Calculated properties

| Formula | Symmetry | Case | Functional | Remark | Result |
|---|---|---|---|---|---|
| CoAg2Cu | P4mm | - | DFT (PBEsol) | - | ΔE$_f$ 0.24 eV/atom |
| LaRbO$_2$ | R-3m | (11-20)-oriented surface, 7.5 Å thick film | DFT (PBE) | - | ionisation energy 3.22 eV |
| Al4Sb2AsP | P-42m | Mg substituting for Al, 1 in 16 | WC | doubtful: it includes the strain energy of another functional's geometry | substitution energy 0.29 eV |
| WMoTe4 | Pmmn | - | rev-vdW-DF2 | - | ΔE$_f$ -0.16 eV/atom |
| ScLuSi$_2$O$_7$ | C2 | H$_{\mathrm{i}}^{0}$ defect, 33 atoms per supercell | DFT (PBE) | doubtful | total spin moment m$_s$ of the cell 0.926 Bohr magnetons |
| ordered Cd$_{0.4}$Zn$_{0.6}$S | R3m | (11-20)-oriented surface, 7.9 Å thick film | DFT (PBE) | - | CBM depth below vacuum 4.05 eV |
| NiFe$_5$ | Cmmm | - | EAM (force field) | - | volume 11.5 Å^3/atom |
| CdZnSe2 | P3m1 | P substituting for Se (next to 3 Cd and 1 Zn), 1 in 18 | DFT (PBEsol) | doubtful | total spin moment m$_s$ of the cell 0.499 Bohr magnetons; max. atomic spin moment m$_s$ 0.086 Bohr magnetons |
| Ti$_5$C$_2$N$_3$ | C2/m | O$_{\mathrm{C}}$ defect, 1 out of 6 | r²SCAN+D3(BJ)-ATM | - | density of states within about 0.4 eV of the Fermi energy 0.334 states/eV per atom |
| C49 titanium disilicide | - | - | DFT (PBE) | - | density of states within about 0.4 eV of the Fermi energy 0.296 states/eV per atom |
| spinel zinc gallate | - | Ga$_{\mathrm{Zn}}^{0}$ defect, 28 atoms per supercell | DFT-LDA | doubtful | total spin moment m$_s$ of the cell 0.000 Bohr magnetons; max. atomic spin moment m$_s$ 0.000 Bohr magnetons |
| ScRu | - | (110) film, about 9 Å thick | DFT (PBE) | - | cell parameter a 3.213 Å; unit cell dimension b 4.544 Å; mean NN distance 2.725 Å; out-of-plane distance between the outermost atoms 6.719 Å |
| WTaN$_2$ | Imm2 | (100)-oriented surface, 4.3 Å thick film | optB88-vdW | - | calculated bandgap 0.00 eV |
| strontium digallide | P6/mmm | Ba$_{\mathrm{Sr}}$ defect, 1 out of 8 | PET-MAD-S 1.6 (machine-learned potential) | - | substitution energy 0.16 eV |
| PbTaSe$_2$ | P-6m2 | - | DFT (PBE) | - | density of states within about 0.2 eV of the Fermi energy 0.407 states/eV per atom; average band velocity magnitude at E$_F$ 5.256 10⁵ m/s |
| CuAl | P4/mmm | (110)-oriented surface, 7.9 Å thick film | DFT-LDA | - | density of states within about 0.2 eV of the Fermi energy 0.469 states/eV per atom |